{"formula": "monoclinic ordered Cd0.75Hg0.25Sn0.5Si0.5P2", "sg": "#5", "xc": "SG4", "mixing energy relative to Hg2SnSiP4 and Cd2SnSiP4 in the Ama2 structure [meV per atom]": 0.322}